{"compound": "AlCuPt2", "space_group": "P4/mmm", "method": "LAK", "density of states within about 0.2 eV of the Fermi energy [states/eV per atom]": 0.190, "average electron speed at the Fermi level [10⁵ m/s]": 6.161}